| formula | symmetry | case | lab value | method | remark | result |
|---|---|---|---|---|---|---|
| Ni-Bi compound NiBi<sub>2</sub> | C2/m | uniaxially strained by +1.6% along [001] | - | HISS | - | average volume per atom 23.5 A^3/atom |
| Mg-Y-Cu compound MgYCu<sub>2</sub> | P6<sub>3</sub>/mmc | - | - | HISS | - | DOS within ~0.2 eV of E<sub>F</sub> 0.646 states/eV per atom |
| Sr<sub>2</sub>SeH<sub>2</sub> | P-3m1 | - | - | r2SCAN+D4 | - | average volume per atom 22.4 A^3/atom |
| ordered Cd<sub>0.5</sub>Hg<sub>0.5</sub>S | P-4m2 | pressurized to 4 GPa | - | CHGNet 0.3.0 (machine-learned potential) | - | average volume per atom 25.0 A^3/atom |
| AlZr6Sn | P-6m2 | on the lattice of MgZr6Sn | - | r²SCAN | - | DOS within ~0.2 eV of E<sub>F</sub> 0.638 states/eV per atom |
| Zr-Cu compound ZrCu<sub>3</sub> | P6<sub>3</sub>/mmc | - | - | HSE | - | calculated electronic band gap 0.00 eV |
| InB4NAs4 | R3m | - | - | HSE | - | calculated E<sub>g</sub>^dir 1.002 eV |
| In<sub>2</sub>Ga<sub>2</sub>N<sub>3</sub>Sb | R3m | - | - | r2SCAN+SOC | - | DOS within ~0.2 eV of E<sub>F</sub> 0.112 states/eV per atom |
| Tl<sub>2</sub>VF<sub>6</sub> (thallium vanadium fluoride) | Fm-3m | uniaxially strained by -0.8% along [111] | - | optB88-vdW | - | net magnetic moment μ 0.11 μB/atom |
| HfReSe<sub>2</sub>Te<sub>2</sub> | P-6m2 | - | - | optB88-vdW | - | DOS within ~0.2 eV of E<sub>F</sub> 0.562 states/eV per atom |
| AgCu2Sn | Amm2 | - | - | GGA-PBEsol | without LO-TO splitting | maximum zone-center phonon frequency (no LO-TO splitting) 202 cm^-1 |
| Sc<sub>2</sub>MnAuC (scandium manganese gold carbide) | P4/mmm | - | - | MACE-MPA-0 (machine-learned potential) | not the ground state | softest optical mode frequency at q = 0 (negative if unstable) 59.41 cm^-1 |
| CaZnSe<sub>2</sub> (calcium zinc selenide) | R-3m | - | - | LDA | - | conduction-band effective mass 0.32 m0 |
| HfAg5 | P-62m | - | - | GGA-PBEsol | - | resistivity–mean free path product in the basal plane 11.89 10⁻¹⁶ Ω m²; ρ<sub>0λ</sub> along c 10.29 10⁻¹⁶ Ω m²; polycrystalline Poisson's ratio ν (Hill average) 0.348; v<sub>L</sub> (polycrystal) 4.013 km/s; transverse elastic wave velocity in the polycrystal 1.939 km/s; θ<sub>D</sub>^el 251.2 K |
| Pd-Ag compound Pd<sub>3</sub>Ag | R-3m | - | - | LDA | - | DOS within ~0.4 eV of E<sub>F</sub> 1.015 states/eV per atom |
| CdSiP<sub>2</sub> (cadmium silicon phosphide) | I-42d | - | a = 5.678, c = 10.423 Å (tetragonal), density = 3.97 g/cm³ (chalcopyrite, pycnometric) | r²SCAN | - | lattice constant a 5.694 angstrom; cell parameter along the c axis 10.48 angstrom; density 3.956 g cm⁻³; average nearest-neighbor distance ⟨d<sub>NN</sub>⟩ 2.334 angstrom; minimum first-shell distance around Cd 2.567 angstrom; largest Cd–ligand distance in the first coordination shell 2.567 angstrom |